Computed values

the reaction MoO2F2* → MoO2F* + F* on Mo(110) precovered with 14.3 Al per nm², 1.12 nm² cell | harmonic transition-state theory on r2SCAN+rVV10//rev-vdW-DF2 (remark: the same calculation in rev-vdW-DF2 missed its lab check on clean surfaces' barriers; may be too fast, as any rise to the separated fragments isn't counted) | log10 of the reaction probability per collision from the gas (300 °C): 0.0
dissociation of adsorbed CH3CH2OH into adsorbed CH3CHOH and H on CH2CHCH2-precovered Rh(111) (3.0 CH2CHCH2 per nm²), A = 1.01 nm² | harmonic transition-state theory on r2SCAN+rVV10//rev-vdW-DF2 (remark: the same calculation in rev-vdW-DF2 missed its lab check on clean surfaces' barriers; any barrier to entering the layer is left out; the slab's lower magnetic state isn't used) | log10 of the reaction probability per collision from the gas (300 °C, if the layer doesn't block it): -2.5
surface reaction Ir(CH2CHCH2)(CO)3(ads) → Ir(CH2CHCH2)(CO)2(ads) + CO(ads) on NH-covered Ir(111) (5.6 NH per nm²), A = 1.61 nm² | harmonic transition-state theory on rev-vdW-DF2 (remark: this method missed its lab check on clean surfaces' barriers; the layer has a lower arrangement that the search missed; the layer rearranges into a higher form than its reference, and a lower one may exist; the search may have missed a lower arrangement of the layer; may be too fast, as any rise to the separated fragments isn't counted) | log10 of the reaction probability per collision from the gas (300 °C, if the layer doesn't block it): 0.0
the reaction CH3OH* → CH3O* + H* on Ru(0001) precovered with 2.9 PF3 per nm², 1.02 nm² cell | harmonic transition-state theory on RPBE//rev-vdW-DF2 (remark: any barrier to entering the layer is left out) | log10 of the reaction probability per collision from the gas (300 °C, if the layer doesn't block it): -9.5